Relaxed structures from a DFT study of Y on Al's site at the threading screw (c-type) dislocation in AlN (P63mc)

They can include metastable forms and reference structures, such as a clean host or a free molecule. Learned potentials proposed many of the starting structures, and made any amorphous part.

The defect in the dipole's cell (Al335N336Y, charge -1, net moment 1 μB), relaxed in r2SCAN:
672
Lattice="17.0646 -18.8737 2.4891 20.2065 18.8737 -2.4891 0 0 9.9566" pbc="T T T"
N 26.645 11.685 -1.408
N 17.383 11.671 -1.33
N 15.866 14.325 -1.328
N 20.463 11.691 -1.199
N 23.556 11.692 -1.227
N 18.918 14.405 -1.083
Al 14.233 9.894 -1.031
N 22.012 14.402 -1.034
Al 26.671 9.881 -0.867
Al 15.805 7.226 -0.829
Al 17.355 9.886 -0.766
Al 15.801 12.548 -0.822
N 20.461 17.107 -0.769
Al 18.905 7.191 -0.651
Al 25.119 7.188 -0.749
Al 20.456 9.887 -0.651
Al 23.563 9.886 -0.686
Al 25.119 12.578 -0.665
Al 17.352 4.507 -0.562
Al 22.013 7.186 -0.625
Al 18.9 12.585 -0.615
Al 22.009 12.583 -0.563
Al 20.46 4.495 -0.476
Al 23.579 4.485 -0.535
Al 17.339 15.267 -0.486
Al 20.453 15.276 -0.368
N 34.392 1.825 -0.208
N 4.914 4.505 -0.098
Al 1.804 0.884 0.113
Al 4.899 0.883 0.105
N 31.239 1.871 0.148
N 7.98 4.612 0.1
Al 26.533 -0.951 0.215
Al 14.115 -0.917 0.197
Al 35.966 0.883 0.174
N 9.336 2.074 0.179
Al 7.942 0.928 0.259
Al 32.808 0.902 0.333
N 32.855 4.538 0.25
N 9.596 7.2 0.398
Al 15.766 -3.574 0.493
Al 25.067 -3.607 0.485
Al 6.454 3.595 0.49
N 11.15 9.879 0.532
N 11.066 -4.496 0.608
N 29.766 -4.526 0.636
N 11.16 4.503 0.588
Al 29.614 -1.542 0.68
Al 11.067 1.504 0.675
N 29.726 4.517 0.696
Al 12.664 -3.521 0.828
Al 7.978 6.347 0.808
N 12.711 7.203 0.754
Al 26.588 -6.368 0.867
Al 28.047 -3.819 0.882
Al 9.449 3.773 0.886
N 28.19 7.197 0.885
N 14.261 9.898 0.871
N 12.875 1.964 1.038
Al 31.334 3.562 0.954
N 26.635 9.879 1.033
N 7.98 -4.484 1.067
N 31.45 -1.932 1.131
N 26.621 4.495 1.115
N 14.284 4.556 1.093
N 15.82 7.213 1.072
N 25.086 7.188 1.149
N 17.367 9.9 1.133
N 15.815 12.598 1.07
Al 11.132 -6.28 1.188
N 9.562 -1.735 1.235
N 28.177 1.777 1.193
Al 11.12 6.306 1.163
N 18.906 7.183 1.25
N 20.455 9.895 1.249
N 23.545 9.895 1.214
N 25.093 12.596 1.237
Al 9.574 -8.986 1.33
Al 29.734 -6.304 1.253
N 17.349 4.476 1.338
Al 29.784 6.29 1.295
N 21.999 7.183 1.277
Al 12.674 9.002 1.309
N 18.91 12.611 1.284
N 22.002 12.602 1.336
N 4.904 -4.476 1.359
N 20.447 4.473 1.426
N 23.546 4.473 1.368
N 17.346 15.325 1.403
Al 9.565 -3.617 1.522
N 6.432 -1.775 1.541
N 25.074 1.77 1.54
Al 28.223 8.982 1.474
Al 14.223 11.698 1.46
N 20.453 15.304 1.529
Al 8.017 -6.299 1.561
Al 31.335 -3.676 1.609
N 15.77 1.752 1.574
Al 28.214 3.62 1.551
Al 12.707 3.686 1.557
Al 14.239 6.349 1.57
Al 26.666 6.295 1.637
Al 15.789 9.013 1.616
N 3.356 -1.77 1.687
N 34.421 -1.754 1.675
N 18.88 1.77 1.66
N 21.986 1.769 1.66
Al 25.107 8.98 1.722
Al 17.338 11.697 1.748
Al 26.653 11.651 1.675
Al 15.725 14.418 1.729
Al 17.338 6.3 1.808
Al 18.896 8.991 1.799
Al 22.003 8.987 1.835
Al 6.469 -3.609 1.929
Al 15.776 3.611 1.91
Al 25.116 3.599 1.941
Al 20.45 6.291 1.907
Al 23.559 6.288 1.854
Al 20.445 11.689 1.877
Al 23.555 11.682 1.851
N 17.294 -0.927 1.984
N 20.405 -0.923 1.965
N 23.481 -0.935 1.98
Al 29.444 0.832 2.043
N 1.801 0.925 2.014
N 4.904 0.93 2.011
Al 18.872 14.394 1.991
Al 21.999 14.378 2.043
Al 3.358 -3.601 2.092
N 14.091 -0.972 2.117
N 26.457 -0.948 2.068
N 7.949 0.943 2.125
N 35.956 0.932 2.07
Al 18.889 3.602 2.066
Al 22.002 3.597 2.075
Al 7.881 -0.884 2.236
Al 10.667 -0.709 2.212
Al 26.568 0.879 2.197
Al 14.139 0.951 2.185
N 32.779 0.968 2.237
N 18.871 -14.374 2.35
N 18.863 -3.61 2.252
N 21.969 -3.618 2.259
Al 32.811 -0.954 2.338
N 29.349 -0.9 2.309
Al 17.318 0.914 2.329
Al 23.537 0.904 2.326
Al 20.445 17.071 2.304
N 20.422 -6.298 2.432
N 15.748 -3.614 2.389
N 25.071 -3.637 2.393
Al 1.801 -0.91 2.4
Al 4.894 -0.911 2.353
Al 35.961 -0.91 2.419
Al 20.433 0.91 2.353
N 10.979 1.007 2.439
N 6.474 3.621 2.396
N 15.754 -14.366 2.454
N 17.318 -11.683 2.529
N 20.425 -11.681 2.492
N 18.872 -8.989 2.524
N 21.975 -8.985 2.55
N 17.316 -6.296 2.493
N 23.532 -6.315 2.519
N 23.52 -11.653 2.606
N 15.769 -8.993 2.642
N 14.21 -11.662 2.713
N 25.092 -9.009 2.726
N 14.208 -6.332 2.697
N 12.635 -3.676 2.733
N 28.14 -3.722 2.73
Al 15.737 -1.763 2.725
Al 18.859 -1.78 2.655
Al 21.952 -1.786 2.661
Al 3.352 1.781 2.693
N 9.554 3.699 2.746
N 8.024 6.326 2.708
N 26.63 -6.349 2.766
Al 24.995 -1.798 2.763
Al 6.435 1.786 2.786
Al 34.395 1.763 2.842
Al 17.32 -15.294 2.902
Al 20.421 -15.296 2.871
N 12.646 -8.983 2.899
Al 20.419 -4.481 2.903
Al 27.95 -1.859 2.917
N 31.303 3.691 2.853
Al 18.875 -12.598 3.047
N 11.085 -11.666 3.015
Al 17.323 -4.476 2.965
Al 23.514 -4.495 2.975
Al 4.906 4.484 2.978
Al 14.218 -15.293 3.084
Al 21.968 -12.59 3.087
Al 20.423 -9.889 3.111
Al 18.877 -7.184 3.071
Al 21.967 -7.183 3.09
N 11.085 -6.297 3.089
Al 9.494 1.855 3.054
N 11.161 6.281 3.064
Al 15.777 -12.592 3.157
Al 17.332 -9.896 3.155
Al 23.509 -9.876 3.221
N 9.536 -8.984 3.228
Al 15.789 -7.199 3.2
N 29.761 -6.306 3.152
Al 14.24 -4.533 3.18
Al 26.584 -4.538 3.248
Al 7.977 4.524 3.232
N 29.741 6.305 3.196
N 12.712 8.978 3.209
Al 14.233 -9.882 3.341
Al 25.058 -7.209 3.264
Al 12.724 -1.953 3.318
Al 32.903 4.541 3.296
Al 12.68 -12.57 3.407
N 9.424 -3.722 3.391
Al 31.405 1.959 3.433
N 28.11 3.683 3.439
N 28.194 8.99 3.375
N 14.266 11.688 3.359
Al 26.63 -9.881 3.467
Al 12.68 -7.196 3.487
N 7.957 -6.327 3.462
N 31.288 -3.607 3.457
N 12.674 3.53 3.454
N 14.253 6.278 3.465
N 26.621 6.314 3.539
Al 9.567 7.196 3.469
N 15.811 8.984 3.514
Al 11.125 -9.889 3.638
Al 28.176 -7.196 3.567
N 25.087 8.988 3.622
Al 11.127 9.898 3.612
N 17.372 11.685 3.644
N 26.638 11.67 3.575
N 15.843 14.401 3.628
Al 11.101 -4.51 3.675
Al 29.711 -4.507 3.714
Al 11.077 4.503 3.685
N 17.352 6.272 3.707
N 18.909 8.977 3.698
N 22.001 8.982 3.737
Al 9.567 -7.206 3.847
N 6.429 -3.575 3.838
N 10.961 -1.367 3.805
N 29.691 1.26 3.781
N 15.79 3.567 3.801
N 25.083 3.566 3.85
Al 29.762 4.507 3.766
N 20.45 6.273 3.807
N 23.541 6.273 3.756
Al 12.667 7.199 3.843
N 20.46 11.692 3.779
N 23.553 11.696 3.751
Al 14.228 9.9 3.948
N 18.919 14.402 3.894
N 22.016 14.403 3.945
N 3.341 -3.572 3.991
N 18.89 3.575 3.965
N 21.989 3.57 3.975
Al 28.221 7.198 3.957
N 7.903 -0.866 4.082
N 26.578 0.846 4.06
N 14.131 0.87 4.099
Al 14.204 4.495 4.147
Al 15.78 7.199 4.148
Al 26.664 9.874 4.115
Al 15.794 12.592 4.124
Al 7.967 -4.594 4.183
Al 9.286 -2.054 4.214
N 17.312 0.88 4.222
N 23.528 0.871 4.228
Al 28.018 1.976 4.214
Al 26.637 4.555 4.222
Al 25.102 7.204 4.232
Al 17.343 9.89 4.206
N 20.488 17.108 4.206
Y 30.559 -1.39 4.346
N 1.8 -0.877 4.298
N 4.883 -0.877 4.251
N 35.97 -0.868 4.308
N 32.838 -0.781 4.253
N 20.43 0.88 4.252
Al 12.47 1.773 4.257
Al 18.891 7.19 4.325
Al 20.45 9.887 4.326
Al 23.557 9.891 4.293
Al 25.118 12.58 4.314
Al 4.9 -4.504 4.438
Al 17.321 4.498 4.413
Al 23.555 4.491 4.446
Al 22.002 7.189 4.354
Al 18.898 12.585 4.361
Al 22.008 12.584 4.415
Al 20.443 4.495 4.502
Al 17.356 15.283 4.477
N 15.804 -1.82 4.62
N 18.888 -1.81 4.554
N 21.994 -1.814 4.562
N 3.381 1.809 4.593
Al 15.714 1.808 4.595
Al 20.461 15.277 4.605
Al 6.432 -1.809 4.679
N 25.115 -1.824 4.665
Al 34.346 -1.768 4.711
N 6.517 1.808 4.687
Al 18.87 1.809 4.729
Al 21.992 1.803 4.74
Al 25.1 1.789 4.655
N 34.447 1.847 4.741
N 17.316 -15.26 4.801
N 20.427 -15.263 4.771
N 20.434 -4.501 4.803
N 28.247 -1.912 4.797
Al 3.347 -1.808 4.771
N 18.877 -12.579 4.947
N 17.328 -4.504 4.864
N 23.551 -4.513 4.878
N 9.698 1.856 4.911
N 4.938 4.496 4.88
N 14.201 -15.255 4.979
N 21.985 -12.573 4.988
N 20.432 -9.886 5.012
N 18.88 -7.195 4.971
N 21.988 -7.193 4.991
Al 20.442 -0.883 5.045
N 15.764 -12.572 5.056
N 17.328 -9.894 5.054
N 23.538 -9.881 5.119
N 15.787 -7.223 5.098
N 14.265 -4.61 5.075
N 26.669 -4.537 5.14
Al 17.348 -0.878 5.057
Al 23.551 -0.885 5.072
Al 1.819 0.884 5.091
Al 4.934 0.88 5.094
Al 35.991 0.887 5.143
N 8.057 4.513 5.122
Al 17.31 -17.092 5.21
N 14.212 -9.871 5.239
N 25.1 -7.213 5.16
N 12.914 -2.07 5.15
Al 14.307 -0.922 5.225
Al 26.735 -0.939 5.153
Al 8.128 0.922 5.189
N 32.904 4.614 5.193
N 12.658 -12.531 5.299
Al 18.888 -3.576 5.331
Al 21.989 -3.582 5.336
N 31.525 2.062 5.282
Al 18.874 -14.396 5.428
N 26.668 -9.889 5.366
N 12.65 -7.2 5.389
Al 32.949 0.914 5.354
N 9.61 7.19 5.367
Al 15.773 -14.394 5.532
N 11.093 -9.881 5.538
N 28.237 -7.197 5.466
Al 20.432 -6.278 5.511
Al 15.792 -3.591 5.455
Al 25.092 -3.591 5.48
Al 6.478 3.579 5.484
N 11.155 9.876 5.51
Al 17.333 -11.695 5.607
Al 20.425 -11.689 5.571
Al 18.883 -8.985 5.601
Al 21.974 -8.979 5.631
Al 17.34 -6.283 5.567
Al 23.533 -6.285 5.603
N 11.09 -4.499 5.573
N 29.824 -4.459 5.632
N 11.18 4.501 5.579
Al 23.512 -11.673 5.694
Al 15.797 -8.998 5.723
N 9.539 -7.197 5.748
Al 11.186 -1.493 5.654
N 29.736 4.519 5.668
N 12.708 7.191 5.74
Al 14.24 -11.669 5.788
Al 25.079 -8.991 5.805
Al 14.268 -6.344 5.791
Al 26.635 -6.301 5.839
Al 28.186 -3.541 5.812
Al 29.825 1.365 5.806
Al 9.582 3.53 5.806
Al 8.018 6.293 5.779
N 14.263 9.883 5.848
Al 12.8 -3.766 5.863
N 28.188 7.212 5.857
Al 12.68 -8.991 5.977
N 9.378 -1.958 6.026
N 28.036 1.926 6.041
Al 31.429 3.752 5.985
N 14.272 4.489 6.029
N 15.814 7.19 6.044
N 26.645 9.902 6.015
N 15.853 12.541 6.025
Al 11.127 -11.677 6.099
N 7.968 -4.55 6.087
N 26.62 4.537 6.125
N 25.085 7.205 6.132
N 17.375 9.875 6.105
Al 11.13 -6.299 6.154
Al 29.745 -6.25 6.234
N 12.689 1.744 6.196
Al 11.117 6.287 6.154
N 18.909 7.176 6.226
N 20.46 9.89 6.228
N 23.549 9.902 6.193
N 25.106 12.607 6.213
Al 9.575 -8.992 6.305
N 4.905 -4.47 6.337
N 17.35 4.478 6.316
N 23.552 4.467 6.347
Al 29.78 6.307 6.264
N 22.003 7.181 6.256
Al 12.677 8.991 6.287
N 18.923 12.596 6.264
N 22.012 12.602 6.315
N 20.453 4.47 6.404
Al 14.241 11.679 6.428
N 17.391 15.304 6.385
Al 9.545 -3.677 6.546
N 15.819 1.779 6.499
Al 12.685 3.624 6.486
Al 14.234 6.305 6.524
Al 28.229 8.995 6.454
N 20.477 15.303 6.505
Al 8.011 -6.34 6.564
Al 31.365 -3.554 6.614
N 34.498 -1.754 6.614
N 6.483 -1.746 6.574
N 31.486 -1.689 6.589
N 25.12 1.736 6.557
N 18.9 1.772 6.631
N 22.006 1.764 6.642
Al 28.204 3.654 6.586
Al 26.664 6.325 6.632
Al 15.79 8.994 6.588
N 3.376 -1.766 6.672
Al 25.113 8.996 6.703
Al 17.363 11.658 6.726
Al 26.677 11.685 6.653
Al 15.852 14.284 6.741
Al 17.34 6.298 6.785
Al 23.565 6.287 6.833
Al 18.904 8.98 6.776
Al 22.01 8.986 6.814
Al 23.568 11.688 6.828
Al 6.476 -3.604 6.908
N 20.445 -0.924 6.944
Al 15.783 3.614 6.887
Al 25.128 3.589 6.918
Al 20.454 6.288 6.885
Al 20.459 11.682 6.857
N 17.344 -0.926 6.962
N 23.562 -0.937 6.965
N 1.826 0.927 6.992
N 4.947 0.931 6.989
N 35.991 0.94 7.05
Al 18.896 3.603 7.041
Al 18.913 14.376 6.972
Al 22.02 14.378 7.021
N 17.332 -17.057 7.109
Al 3.365 -3.599 7.073
N 26.772 -1.007 7.073
N 14.303 -0.935 7.089
N 8.154 0.977 7.109
Al 22.01 3.594 7.055
N 18.882 -3.61 7.231
N 21.992 -3.619 7.235
Al 8.115 -0.945 7.179
Al 11.573 0.731 7.176
Al 14.365 0.892 7.197
Al 26.739 0.907 7.167
N 32.918 0.969 7.239
N 18.883 -14.374 7.328
Al 4.935 -0.909 7.334
Al 33.034 -0.875 7.345
Al 30.293 -0.536 7.342
Al 17.357 0.915 7.303
Al 20.454 0.91 7.332
Al 23.571 0.903 7.314
Al 20.483 17.067 7.288
N 15.772 -14.356 7.432
N 20.432 -6.3 7.411
N 15.773 -3.616 7.361
N 25.108 -3.638 7.373
N 11.28 -0.985 7.408
Al 1.826 -0.908 7.379
Al 36.012 -0.904 7.389
N 6.494 3.616 7.379
N 17.328 -11.679 7.507
N 20.437 -11.685 7.471
N 18.879 -8.989 7.502
N 21.986 -8.992 7.53
N 17.326 -6.298 7.468
N 23.544 -6.311 7.501
N 23.545 -11.683 7.59
N 15.777 -8.985 7.622
Al 18.894 -1.78 7.637
Al 21.998 -1.786 7.635
N 14.227 -11.637 7.687
N 25.1 -9.012 7.701
N 26.653 -6.353 7.726
N 14.224 -6.318 7.691
N 12.694 -3.689 7.722
N 28.227 -3.696 7.72
Al 15.813 -1.78 7.746
Al 25.124 -1.786 7.698
N 29.82 1.173 7.75
Al 3.378 1.782 7.667
Al 6.506 1.767 7.721
N 9.61 3.681 7.712
N 8.035 6.333 7.671
Al 20.436 -15.297 7.848
Al 17.331 -15.292 7.879
N 12.649 -8.974 7.877
Al 17.339 -4.481 7.939
Al 20.435 -4.48 7.881
Al 34.451 1.799 7.85
N 31.352 3.738 7.855
Al 14.234 -15.271 8.047
Al 18.883 -12.597 8.025
N 11.092 -11.654 8.001
Al 18.885 -7.185 8.049
Al 23.536 -4.486 7.959
Al 12.754 -1.843 8.022
Al 4.917 4.476 7.959
Al 15.786 -12.583 8.132
Al 21.98 -12.598 8.068
Al 17.338 -9.892 8.134
Al 20.43 -9.892 8.09
Al 21.978 -7.185 8.068
N 11.089 -6.271 8.055
N 29.781 -6.311 8.134
N 11.164 6.299 8.055
Al 23.523 -9.893 8.196
N 9.54 -8.965 8.207
Al 15.801 -7.194 8.187
Al 25.074 -7.209 8.232
Al 14.27 -4.516 8.207
Al 26.624 -4.543 8.182
Al 31.391 1.919 8.237
Al 8.004 4.535 8.16
N 29.743 6.304 8.164
N 12.714 8.984 8.187
Al 14.242 -9.866 8.32
Al 28.168 -1.962 8.286
Al 9.519 1.959 8.301
Al 32.933 4.548 8.317
N 14.271 11.674 8.331
Al 12.709 -12.526 8.39
Al 26.635 -9.891 8.441
N 9.576 -3.518 8.444
N 12.826 3.728 8.356
N 14.294 6.331 8.425
N 28.196 8.988 8.353
Al 12.683 -7.185 8.46
Al 28.188 -7.198 8.543
N 7.998 -6.269 8.459
N 31.444 -3.747 8.483
N 28.21 3.564 8.482
N 26.647 6.282 8.528
Al 9.567 7.195 8.452
N 15.824 8.996 8.489
Al 11.127 -9.875 8.618
Al 11.147 4.513 8.644
N 25.097 8.982 8.601
Al 11.121 9.881 8.589
Al 11.173 -4.492 8.671
Al 29.772 -4.522 8.703
N 17.366 6.28 8.688
N 23.553 6.267 8.732
N 18.919 8.975 8.678
N 22.007 8.979 8.715
Al 9.585 -7.186 8.838
N 6.462 -3.56 8.799
N 29.874 -1.34 8.848
N 11.285 1.38 8.778
N 15.822 3.58 8.797
N 25.106 3.557 8.812
Al 29.806 4.516 8.759
N 20.46 6.271 8.785
Al 12.683 7.209 8.81
N 18.911 3.575 8.941
Al 28.23 7.193 8.943
N 3.364 -3.571 8.971
N 14.344 0.873 9.044
N 22.006 3.57 8.954
Al 8.049 -4.486 9.141
N 8.122 -0.863 9.095
N 26.741 0.84 9.074
Al 14.284 4.599 9.145
Al 31.573 -2.021 9.234
N 4.941 -0.875 9.227
N 32.998 -0.844 9.201
N 17.367 0.881 9.202
N 20.455 0.88 9.231
N 23.569 0.872 9.208
Al 28.444 1.754 9.172
Al 12.962 2.06 9.182
Al 26.69 4.488 9.183
Al 9.783 -1.766 9.257
N 1.829 -0.878 9.277
N 36.016 -0.872 9.289
Al 4.933 -4.493 9.413
N 18.856 -1.808 9.536
N 21.959 -1.819 9.531
Al 6.539 -1.802 9.594
N 15.723 -1.804 9.648
N 25.027 -1.847 9.584
N 3.355 1.811 9.566
N 6.442 1.824 9.617
Al 15.818 1.814 9.635
Al 25.181 1.789 9.592
N 20.44 -15.263 9.748
Al 3.387 -1.806 9.742
Al 34.461 -1.806 9.737
Al 18.906 1.811 9.715
Al 22.021 1.803 9.716
N 17.329 -15.256 9.78
N 17.301 -4.496 9.842
N 20.417 -4.501 9.78
N 18.879 -12.575 9.925
N 18.868 -7.19 9.95
N 23.523 -4.521 9.857
N 12.542 -1.85 9.88
N 14.22 -15.236 9.95
N 15.769 -12.561 10.033
N 21.987 -12.581 9.967
N 17.321 -9.883 10.034
N 20.427 -9.887 9.99
N 21.974 -7.197 9.967
Al 17.308 -0.876 10.046
Al 20.419 -0.883 10.021
Al 23.506 -0.891 10.033
N 23.529 -9.892 10.093
N 15.762 -7.191 10.083
N 25.07 -7.249 10.131
N 26.572 -4.657 10.072
N 14.185 -4.509 10.097
N 27.888 -2.143 10.108
Al 17.335 -17.087 10.19
N 14.21 -9.862 10.219
N 12.672 -12.525 10.288
N 26.662 -9.896 10.344
Al 18.87 -3.575 10.308
Al 21.97 -3.583 10.314
Al 18.883 -14.393 10.406
N 12.636 -7.188 10.358
N 28.216 -7.22 10.447
Al 15.787 -14.382 10.508
Al 20.427 -11.69 10.548
N 11.093 -9.875 10.516
Al 17.328 -6.274 10.55
Al 20.423 -6.277 10.489
Al 17.335 -11.687 10.586
Al 18.879 -8.982 10.58
Al 21.97 -8.982 10.606
Al 23.519 -6.294 10.574
Al 23.515 -11.679 10.663
Al 15.788 -8.979 10.702
N 9.542 -7.188 10.735
Al 14.247 -11.659 10.773
Al 25.064 -9.013 10.782
Al 14.227 -6.288 10.762
Al 12.678 -8.978 10.955
Al 11.129 -11.673 11.073
N 17.311 -17.059 12.09
